formula  space group  functional  hole mass (harmonic mean over directions) [m_e]  highest zone-centre vibration of the computed cell [cm⁻¹]  energy of mixing from CdZn2SSe2 and CdMg2SSe2 in the Imm2 structure [meV/atom]
ZnMg3Cd2S2Se4  #1  r2SCAN  0.462  350.2  4.402